DFT results

Calculations on SnPbCd2Zn4Te8 [Pm] (-1.2% biaxial strain in the (010) plane) with revTPSS yield a calculated direct band gap of 1.322 eV.